Calculated properties

When tetragonal ZrSn (space group P4/mmm, tetragonal) is calculated with r²SCAN, the mass density is 7.815 g/cm^3, the avg. NN distance r_NN is 3.129 Å, the lattice parameter a is 3.228 Å, the unit-cell edge length c is 4.280 Å and the Sn-site bond length averaged over the 12 nearest neighbours is 3.162 Å.

We ran r²SCAN on orthorhombic Fe2AlV (space group Cmmm, orthorhombic) and found that its mass density is 6.901 g/cm^3, its avg. NN distance r_NN is 2.438 Å and its mean bond length at the V site for 8-fold coordination is 2.420 Å.